DFT results

According to DFT-r2SCAN, Co16Al14SiB [Amm2] has a crystal density of 6.38 g/cm^3, a decomposition energy (negative if stable) of 50 meV/atom, an atomization energy per atom of 4.75 eV per atom and a DOS(E<sub>F</sub>) of 0.26 per eV per atom. According to r2SCAN, of the electrons alone, at long wavelengths, tetragonal AcNbO<sub>4</sub> [I4<sub>1</sub>/a] has a double refraction of 0.040 and an optical refractive index of 2.006. According to DFT-PBEsol, BaAl2Si2O8 [C2/c] has a crystal density of 3.38 g/cm^3 and a decomposition energy (negative if stable) of -28 meV/atom. In the lab, it shows a density of 3.37 g/cm³ (barium feldspar). At the DFT-r2SCAN level, rhombohedral Th<sub>5</sub>N<sub>6</sub>H<sub>2</sub> [R-3m] shows an incompressibility of 137 GPa.